1. BaAgBSe₃ (C2/m, no. 12): r²SCAN+rVV10 principal EFG component Vzz at the B site 2.52 ×10²¹ V/m², (Vxx − Vyy)/Vzz at the B site 0.13, B quadrupolar coupling constant CQ (absolute value) 2.47 MHz, highest NQR transition frequency for B 1.24 MHz
2. CaTi₄(AsO₄)₆ (R3̄, no. 148): r2SCAN meta-GGA principal EFG component Vzz at the Ca site -5.44 ×10²¹ V/m², (Vxx − Vyy)/Vzz at the Ca site 0.00, Ca quadrupolar coupling constant CQ (absolute value) 5.37 MHz, highest NQR transition frequency for Ca 1.15 MHz, principal EFG component Vzz at the As site -2.60 ×10²¹ V/m², (Vxx − Vyy)/Vzz at the As site 1